First-principles data

When a sheet of trigonal zirconium(IV) telluride (ZrTe2) [No. 164] (3-layer slab) is calculated with WC, the density of states within about 0.2 eV of the Fermi level is 0.329 states/eV per atom.